interstitial O near the interface of amorphous HfO2 on amorphous In3GaZn2O8, 0.8 Å into the amorphous HfO2 from interface 2, bonded to 3 Hf + 1 Zn at charge 0, bonded to 3 Hf + 1 Zn at charge -2 | HISS (remark: one site in one model; shallow levels aren't counted) | thermodynamically stable charge state with E<sub>F</sub> at the valence band maximum of amorphous In<sub>3</sub>GaZn<sub>2</sub>O<sub>8</sub>: 0.00 e | stable charge state at the CBM of amorphous In<sub>3</sub>GaZn<sub>2</sub>O<sub>8</sub>: -2 e